gaseous HfCl3(OMe)⁻, doublet, anion of: trichloro(methoxo)hafnium | ωB97X-D3(BJ) | Hirshfeld charge of the hafnium atom: 0.39 e | Hirshfeld net atomic charge on each chlorine: -0.35 e | charge on the MeO ligand from Hirshfeld population analysis: -0.31 e | Hf Hirshfeld spin population: 0.86 | Hirshfeld spin population on each Cl atom: 0.03 | Hirshfeld spin population of the methoxide ligand: 0.03
gaseous HfOBr⁻, singlet, anion of: bromooxohafnium | ωB97X-D3(BJ) | Hirshfeld charge of the hafnium atom: -0.05 e | Hirshfeld charge of the oxygen atom: -0.57 e | Hirshfeld charge of the bromine atom: -0.38 e
gaseous HfCl4(py)⁺, doublet, cation of: tetrachloro(pyridine)hafnium | ωB97X-D3(BJ) | Hirshfeld charge of the hafnium atom: 0.67 e | least positive Hirshfeld partial charge among the chlorine atoms: -0.10 e | highest Hirshfeld charge on any Cl atom: 0.06 e | Hirshfeld charge on the pyridine ligand: 0.46 e | Hf Hirshfeld spin population: 0.01 | minimum Cl atomic spin population (Hirshfeld): 0.00
gaseous HfHF⁻, doublet, anion of: fluorohydridohafnium | ωB97X-D3(BJ) | Hirshfeld charge of the hafnium atom: -0.36 e | Hirshfeld charge of the hydrogen atom: -0.29 e | Hirshfeld charge of the fluorine atom: -0.35 e | Hf Hirshfeld spin population: 0.99 | H Hirshfeld spin population: 0.01 | F Hirshfeld spin population: 0.00
gaseous HfF⁺, singlet, cation of: hafnium monofluoride | ωB97X-D3(BJ) | Hirshfeld charge of the hafnium atom: 1.15 e | Hirshfeld charge of the fluorine atom: -0.15 e
gaseous HfCl3(NHtBu)⁻, doublet, anion of: (tert-butylamido)trichlorohafnium | ωB97X-D3(BJ) | Hirshfeld charge of the hafnium atom: 0.38 e | least positive Hirshfeld partial charge among the chlorine atoms: -0.36 e | highest Hirshfeld charge on any Cl atom: -0.34 e | Hirshfeld charge on the tert-butylamido ligand: -0.32 e | Hf Hirshfeld spin population: 0.82 | Hirshfeld spin population on each Cl atom: 0.04
gaseous HfCp(NMe2)2, name: (cyclopentadienyl)bis(dimethylamido)hafnium | ωB97X-D3(BJ) | Hirshfeld charge of the hafnium atom: 0.47 e | Hirshfeld charge on the Cp ligand: -0.09 e | minimum Hirshfeld fragment charge q(NMe₂) of one dimethylamido ligand: -0.19 e | maximum Hirshfeld group charge q(NMe2) of an individual dimethylamido ligand: -0.18 e | Hf Hirshfeld spin population: 0.81 | Hirshfeld spin population on the Cp ligand: 0.14
gaseous HfCpH3⁺, doublet, rearranged, cation of: (cyclopentadienyl)trihydridohafnium | ωB97X-D3(BJ) | Hirshfeld charge of the hafnium atom: 0.80 e | Hf Hirshfeld spin population: 0.73
gaseous Hf(OiPr), name: isopropoxohafnium | ωB97X-D3(BJ) | Hirshfeld charge of the hafnium atom: 0.17 e | net Hirshfeld charge on the OiPr ligand: -0.17 e | Hf Hirshfeld spin population: 0.99 | Hirshfeld spin population of the OiPr group: 0.00
gaseous Hf(CF3)Cl3, name: trichloro(trifluoromethyl)hafnium | ωB97X-D3(BJ) | Hirshfeld charge of the hafnium atom: 0.69 e | Hirshfeld charge q(CF₃): -0.24 e | Hirshfeld net atomic charge on each chlorine: -0.15 e
gaseous HfCl(OMe)2⁻, singlet, anion of: chlorodimethoxohafnium | ωB97X-D3(BJ) | Hirshfeld charge of the hafnium atom: 0.08 e | Hirshfeld charge of the chlorine atom: -0.38 e | q_Hirshfeld per OCH₃ ligand: -0.35 e
gaseous Hf(CF3)(OMe)3, name: trimethoxo(trifluoromethyl)hafnium | ωB97X-D3(BJ) | Hirshfeld charge of the hafnium atom: 0.84 e | Hirshfeld charge q(CF₃): -0.30 e | q_Hirshfeld per OCH₃ ligand: -0.18 e